| Crystal | Space group | Case | Theory | Result |
|---|---|---|---|---|
| CoRhCaP₂ | I4̄m2 | under biaxial strain of -0.75% in the (100) plane | DFT (PBEsol) | DOS near E_F (about ±0.2 eV) 0.629 states/eV per atom; spin polarisation near the Fermi level 9.83 %; largest local spin magnetic moment μ_spin 0.419 μ_B; energy relative to the unstrained structure 1.496 meV atom⁻¹; mean biaxial stress (tension positive) -2.107 GPa |
| Ni₃Co₅ | Cmmm | +0.75% [100] uniaxial strain | r2SCAN meta-GGA | DOS near E_F (about ±0.2 eV) 0.857 states/eV per atom; spin polarisation near the Fermi level -70.08 %; largest local spin magnetic moment μ_spin 1.935 μ_B; energy relative to the unstrained structure 0.092 meV atom⁻¹; uniaxial stress (tension positive) 0.519 GPa |